Calculated properties

According to r2SCAN+rVV10, a neutral Ga atom on Ge's site in clean Ge(111)-2×2 with adatoms (1.66 nm² cell) (remark: this method missed its lab check; may include the trapping of the dopant's carrier) has a segregation energy from the sixth atomic layer to an adatom's place (negative if favourable) of -0.15 eV, a segregation energy from the sixth atomic layer to the top atomic layer (a site that bears an adatom) (negative if favourable) of -0.02 eV, a segregation energy from the sixth atomic layer to the top atomic layer (a threefold site) (negative if favourable) of -0.04 eV, a segregation energy from the sixth atomic layer to the second atomic layer (negative if favourable) of 0.04 eV and a segregation energy from the sixth atomic layer to the third atomic layer (negative if favourable) of -0.16 eV.
At the RPBE//r2SCAN+rVV10 level, a neutral Ge atom on Ga's site in clean (2×2)-reconstructed GaN(000-1) with gallium adatoms (surface supercell of 1.05 nm²) (remark: r2SCAN+rVV10 missed its lab check; the polar slab has an unscreened field; the reference has a trapped carrier, so it depends on that one's depth) shows a segregation energy from the sixth atomic layer to an adatom's place (negative if favourable) of 0.02 eV, a segregation energy from the sixth atomic layer to the second atomic layer (negative if favourable) of -0.66 eV and a segregation energy from the sixth atomic layer to the fourth atomic layer (negative if favourable) of -0.20 eV.